[HSE06] O vacancy near the o-HfO2(100)/a-SiO2 interface, 3.0 Å into the orthorhombic HfO2 from interface 1, total charge 0, reaction: among the atoms of the O vacancy + H2, a step that breaks Hf-H and forms Hf-H and Hf-H (remark: one path at one site in one model; not checked against measurements): final-state energy relative to the isolated neutral site and gas-phase H2 = -0.99 eV
[RPBE] near-interface V_O, amorphous HfO2 on 1L WSe2, 6.3 Å into the amorphous HfO2 from interface 1, total charge 0, reaction: among the atoms of the O vacancy + H2, a step that breaks Hf-O, Hf-O, Hf-O and Hf-H and forms Hf-H and Hf-O (remark: one path at one site in one model; the H2 is bound to the site; not checked against measurements): final-state energy relative to the isolated neutral site and gas-phase H2 = -0.77 eV
[RPBE] oxygen vacancy near the a-ZrO2/a-Al2O3 interface, 0.6 Å into the amorphous ZrO2 from interface 1, total charge 0, reaction: the O vacancy + H2 → 2 H on its cations (remark: one path at one site in one model; the H2 is bound to the site; an end point may not be fully relaxed; not checked against measurements): final-state energy relative to the isolated neutral site and gas-phase H2 = -0.11 eV
[HSE06] a regular Ga-O bond near the interface of Al2SiO5 on GaN(0001), 0.1 Å into the amorphous Al2SiO5 from interface 1, the Ga face, (0001), of GaN against Al2SiO5, total charge 0, reaction: Ga-O + H2 → Ga-H + H-O (remark: one path at one site in one model; the products have a lower arrangement; not checked against measurements): final-state energy relative to the isolated neutral site and gas-phase H2 = 1.82 eV